LiZrIrSn (F-43m, No. 216) (temperature: 300, doping: 20) was studied in DFT (r2SCAN), where its conductivity mass with 10²⁰ electrons per cm³ at 300 K equals 2.33 mₑ, its complexity factor with 10²⁰ electrons per cm³ at 300 K equals 5.2, its peak power factor with electrons at 300 K for 10 fs along the best axis equals 31.5 μW/(cm K²), its conductivity mass with 10²⁰ holes per cm³ at 300 K equals 0.93 mₑ, its complexity factor with 10²⁰ holes per cm³ at 300 K equals 5.2 and its peak power factor with holes at 300 K for 10 fs along the best axis equals 28.3 μW/(cm K²).

K2AuAlAs2 (P42/m, No. 84) (temperature: 300, doping: 20) was studied in r2SCAN with spin-orbit coupling, where its conductivity mass with 10²⁰ electrons per cm³ at 300 K equals 0.95 mₑ, its peak power factor with electrons at 300 K for 10 fs equals 19.3 μW/(cm K²), its peak power factor with electrons at 300 K for 10 fs along the best axis equals 20.6 μW/(cm K²), its conductivity mass with 10²⁰ holes per cm³ at 300 K equals 1.21 mₑ, its peak power factor with holes at 300 K for 10 fs equals 5.9 μW/(cm K²) and its peak power factor with holes at 300 K for 10 fs along the best axis equals 11.9 μW/(cm K²).